SevenNet-0 (machine-learned potential) gives TaVPd10 in C2/m a bulk modulus K of 170 GPa.
HSE12s predicts that a (100) thin film of Fe2CoPdNi2 (around 11 Å in thickness, indices relative to the ordered structure's axes, outermost Ni exchanged for Mn) has a net magnetization of 2.19 Bohr magnetons per atom.
hybrid DFT (HSE06) predicts that the (100) surface of HfZrAg in I4mm (8.0 Å film) (remark: doubtful: it includes the strain energy of another functional's geometry) has a surface energy γ of 1.96 J/m².
WC predicts that cubic PdAl2 in Fm-3m, No. 225 has a density of electronic states g(E) within roughly 0.4 eV on either side of the Fermi level of 0.398 states/eV per atom.
DFT (r2SCAN) gives rhombohedral RbKPb2I6 in R3, No. 146 a unit-cell parameter a of 8.691 Å and a lattice constant c of 21.95 Å.
r2SCAN+D3(BJ)-ATM gives a neutral Te interstitial in AgAlSiTe4 in I-4 (35-atom cell, from the pure elements) a formation enthalpy of 2.26 eV.
DFT (r2SCAN) gives the point defect V_Ag^× in tetragonal AgGaTe2 in P-4m2, No. 115 (pure-element reservoirs, 32-atom supercell) a formation enthalpy of 0.37 eV.
hybrid DFT (HSE06) gives the cubic Ra2CaSeO6 (110) surface in Fm-3m, No. 225 (11.7 Å thick film) a valence band maximum below the vacuum level of 5.84 eV.
WC predicts that the (110) surface of YZrN2 in P4/mmm (9.4 Å film) (remark: doubtful) has a vacuum work function of 1.75 eV.
hybrid DFT (HSE06) gives monoclinic NaAuPbSe2 in P2/c, No. 13 a unit-cell parameter a of 7.292 Å, a lattice constant b of 4.960 Å, a lattice constant c of 7.911 Å, a crystallographic density Dx of 6.923 g/cm³, a ⟨dNN⟩ of 2.640 Å and a lattice angle β of the conventional cell of 101.2 deg.
DFT (PBEsol) gives a neutral Zn vacancy in SrZnC2N4 in P21/m (32-atom cell, from the pure elements) (remark: doubtful) a formation enthalpy of 4.47 eV.
PET-OMat-S (machine-learned potential) predicts that the point defect In_Hg (site 3 of 3) in monoclinic Hg3SSe2 in Cc, No. 9 (1 of 18 replaced) has a ΔE_sub of -1.00 eV.